Computed values

crystal, space group, system, theory, result, experimental value
KSc(CO3)2, R-3, temperature: 300, DFT-HSE06, "κ_L along c at 300 K (HSE06, phonon BTE) 0.79 W m-1 K-1", -
IrSbTe, "P213, No. 198", -, "r2SCAN+D4, without spin-orbit coupling", effective mass of electrons 0.91 m₀, -
Sc3ReB7, "Cmcm, No. 63", -, DFT-r2SCAN, ΔH_f -0.81 eV per atom, -
Mn2CrO4, "C2/c, No. 15", -, DFT-r2SCAN, largest site-resolved magnetic moment 3.91 μ_B; μ_0M_s 0.00 T; energetic preference for ferromagnetism over the lowest-lying alternative ordering -63 meV per magnetic atom, Mn2CrO4 (spinel): saturation moment per atom = 0.154 μB
chalcopyrite CdSiAs2, -, -, "r2SCAN, of the electrons alone, at long wavelengths", linear birefringence 0.011; index of refraction 3.375, -
HfNb2Mo(100), "Fm-3m, No. 225", -, DFT-r2SCAN, surface energy σ 2.31 J/m^2, -
K2NiP2, "Cmcm, No. 63", -, DFT-HSE06, "a-axis lattice thermal conductivity at 300 K (BTE, HSE06) 1.29 W m-1 K-1; κ_ph,b (300 K, HSE06 BTE) 1.02 W m-1 K-1; κ_L along c at 300 K (HSE06, phonon BTE) 1.88 W m-1 K-1; MFP below which phonons contribute 50% of κ_lat at 300 K (HSE06, BTE) 9.3 nm; directionally averaged lattice thermal conductivity κ_L of the isotopically pure crystal at 300 K from the HSE06 phonon BTE 1.40 W m-1 K-1; fraction of the scattering of heat-carrying phonons arising from four-phonon (4ph) processes in an HSE06 Boltzmann transport calculation at 300 K 15.5 %", -
hexagonal BaCoO3, -, element: Co, PBEsol+U+V (U and V by linear response), largest magnetic moment on any atom calculated with PBEsol+U+V 1.18 μ_B, -